compound & space group & functional & remark & alloy formation enthalpy from the Pm parent compounds Sn₃GeSi₂N₈ and Sn₃GeHf₂N₈ [meV per atom] \\
\hline
Sn3GeHfSiN8 & Pm & PW91 & doubtful: it includes the strain energy of another functional's geometry & -8.594 \\